{"formula": "manganese aluminum", "sg": "Imma", "case": "in the ferromagnetic phase", "xc": "hybrid DFT (HSE06)", "remark": "doubtful: it includes the strain energy of another functional's geometry", "formation energy [eV/atom]": 0.14, "lab value": "MnAl (phase not stated): formation enthalpy = -43.4 kJ/mol"}